crystal  case  theory  remark  result
wurtzite-structure (B4) CoO(0001) with 5.7 bridging OH per nm², standing in for the native oxide of cobalt  reaction O-H* + SiMe2(NMe2)2 → O-SiMe2(NMe2)* + HNMe2 (SiMe2(NMe2)2 = bis(dimethylamino)dimethylsilane), 1.40 nm² cell  rev-vdW-DF2//r2SCAN+rVV10  r2SCAN+rVV10 missed its lab check on barriers; a lower path may exist; this method nearly closes the oxide's gap  apparent barrier (transition state vs. separated reactants) 0.06 eV
bare Mo(110)  reaction MoF6 → MoF5* + F* at a full inhibitor layer of butanal (bound by butanal → C4H7O* + ½ H2; 5.9 per nm²), 1.54 nm² cell, gas at 10 Pa  transition-state theory on r2SCAN+rVV10  not checked against measurements; each molecule is taken to wait as the bound ion; from a constrained structure, not a true saddle; the adsorbed precursor is ionized, so this holds only at about one per cell; the inhibitors move aside, over an unknown barrier; the product can fall back, so it assumes a further step that takes 1 s; the top may be a constrained point on the way into the layer; with estimated vibrations  lg(r_net / s⁻¹) per site, competing pathways excluded, T = 250 °C -2.2; lg(r_net / s⁻¹) per site, competing pathways excluded, T = 400 °C 0.5; lg(r_net / s⁻¹) per site, competing pathways excluded, T = 550 °C -1.2
clean TiN (100) facet  reaction RuO4 → RuO3* + O* at a full inhibitor layer of CF3COOH (bound by CF3COOH → C2O2F3* + ½ H2; 5.6 per nm²), 1.78 nm² cell, gas at 10 Pa  transition-state theory on optB88-vdW//r2SCAN+rVV10  not checked against measurements; from a constrained structure, not a true saddle; other bonds change too; the inhibitors move aside, over an unknown barrier; the top is only an upper limit; the top may be a constrained point on the way into the layer; with estimated vibrations  base-10 logarithm of the reverse rate coefficient in s⁻¹ at 250 °C -1.2
bare Cu(100) slab  reaction Ru(EtCp)2 → C14H17Ru* + H* (by C-H scission; Ru(EtCp)2 = bis(ethylcyclopentadienyl)ruthenium) at a full inhibitor layer of butanethiol (bound by BuSH → C4H9S* + ½ H2; 5.9 per nm²), less one molecule per cell,, 1.01 nm² cell, gas at 10 Pa  transition-state theory on rev-vdW-DF2//r2SCAN+rVV10  not checked against measurements; a higher saddle may lie on the way; a surface atom is drawn up, over an unknown barrier; the reference layer relaxed to a lower form; with estimated vibrations  base-10 logarithm of the reverse rate coefficient in s⁻¹ at 250 °C 4.7
bare Ru(0001) slab  reaction Hf(NMe2)4 → Hf(NMe2)3* + NMe2* (Hf(NMe2)4 = tetrakis(dimethylamido)hafnium) at a full inhibitor layer of diethyl disulfide (bound by Et2S2 → 2 C2H5S*; 2.5 per nm²), 1.57 nm² cell, gas at 10 Pa  transition-state theory on rev-vdW-DF2//r2SCAN+rVV10  not checked against measurements; the inhibitors move aside, over an unknown barrier; the product can fall back, so it assumes a further step that takes 1 s; with estimated vibrations  lg(r_net / s⁻¹) per site, competing pathways excluded, T = 150 °C -36.0; lg(r_net / s⁻¹) per site, competing pathways excluded, T = 250 °C -32.9; lg(r_net / s⁻¹) per site, competing pathways excluded, T = 350 °C -30.8
amorphous SiO2 with 4.1 OH/nm²  MoO2Cl2 adsorbed on a full inhibitor layer of (dimethylamino)dimethyl(3,3,3-trifluoropropyl)silane (bound by SiMe2(C2H4CF3)(NMe2) + H* → SiC5H10F3* + C2H7N; 2.1 per nm²), less one molecule per cell,, 1.45 nm² cell  ωB97M-V//r2SCAN+rVV10  not checked against measurements; one patch of a glass that a learned potential made; the slab has a lower form  molecular adsorption energy (negative if bound) -0.79 eV
amorphous HfO2 with 6.7 OH/nm²  reaction HfCl4 → HfCl3* + Cl* at a full inhibitor layer of hexafluoroacetylacetone (enol) (bound by Hhfac + OH* → C5HO2F6* + H2O; 2.5 per nm²), less one molecule per cell,, 1.19 nm² cell, gas at 10 Pa  transition-state theory on r2SCAN+rVV10  not checked against measurements; one patch of a glass that a learned potential made; the reference layer relaxed to a lower form; with estimated vibrations  E_a(from adsorbed state, 250 °C) in the Arrhenius rate law 0.46 eV; log10(ν / s⁻¹) of the reaction out of the adsorbed state at 250 °C 12.0; log10[k(250 °C)/s⁻¹] for the adsorbed precursor state reacting 7.5; base-10 logarithm of the reverse rate coefficient in s⁻¹ at 250 °C 4.8; base-10 logarithm of the per-site forward rate in s⁻¹ at 250 °C, assuming no reverse reaction 4.1
bare CoSi2(111) slab with a Si-Co-Si top trilayer  reaction RuO4 → RuO3* + O* (with further changes of bonds), 1.10 nm² cell, gas at 10 Pa  transition-state theory on optB88-vdW//r2SCAN+rVV10  r2SCAN+rVV10 missed its lab check on sticking probabilities; a higher saddle may lie on the way; a structure isn't fully relaxed; other bonds change too  lg(r_net / s⁻¹) per site, competing pathways excluded, T = 150 °C 4.3; lg(r_net / s⁻¹) per site, competing pathways excluded, T = 250 °C 4.3; lg(r_net / s⁻¹) per site, competing pathways excluded, T = 350 °C 4.2; lg(r_net / s⁻¹) per site, competing pathways excluded, T = 450 °C 4.2
β-Si3N4(0001) with 6.0 OH and 6.0 NH per nm², carrying the product of O-H* + Mo(PhEt)2 → O-Mo(PhEt)(PhEt·H)*  reaction Mo(PhEt)(PhEt·H)* + H2 → MoH(PhEt)* + PhEt·H2, 1.50 nm² cell  rev-vdW-DF2//r2SCAN+rVV10  not checked against measurements; the reference surface relaxed to a lower form; the slab has a lower form; the surface rearranged as it relaxed  ΔE_r for forming the adsorbed products from the non-interacting reactants 0.68 eV; E(separated products) − E(separated reactants) 0.91 eV; desorption energy of the gaseous by-product 0.22 eV
bare Rh(111)  reaction Hf(NMe2)4 → Hf(NMe2)3* + NMe2* (Hf(NMe2)4 = tetrakis(dimethylamido)hafnium) at a full inhibitor layer of butanethiol (bound by BuSH → C4H9S* + ½ H2; 7.0 per nm²), 0.99 nm² cell  rev-vdW-DF2//r2SCAN+rVV10  not checked against measurements; a structure isn't fully relaxed; a surface atom is drawn up, over an unknown barrier; its electronic state is in doubt; r2SCAN+rVV10's magnetism here may be an artefact; the top may be a constrained point on the way into the layer  apparent barrier (transition state vs. separated reactants) 4.89 eV; increase in TS energy caused by the inhibitor, relative to the uninhibited surface, each at its best site 7.39 eV
disordered RuO2 layer on Ru(0001), with 3.8 OH per nm² (a model of ruthenium's native oxide)  inhibitor layer of 3-hexyne (bound by hexyne → C6H10*), 1.57 nm² cell  RPBE//r2SCAN+rVV10  r2SCAN+rVV10 missed its lab check on layers' densities and losses; its electronic state is in doubt; one more molecule would fit; one patch of a glass that a learned potential made  saturation density of molecules, until sites are exhausted or further molecules bind over 0.5 eV more weakly than the first 0.6 molecules per nm²
Si0.5Ge0.5(100) surface in which each Si–Ge dimer has OH on Si and H on Ge, with the OH alternating between the two sides of the row  reaction O-[C3H9Si]* + HfCl4 → O-HfCl3* + [C3H9Si]Cl at a full inhibitor layer of (dimethylamino)trimethylsilane (bound by SiMe3(NMe2) + H* → SiC3H9* + C2H7N; 3.3 per nm²), 1.22 nm² cell  r2SCAN+rVV10  not checked against measurements; one random arrangement of the alloy  ΔE_r for forming the adsorbed products from the non-interacting reactants 1.76 eV; E(separated products) − E(separated reactants) 0.09 eV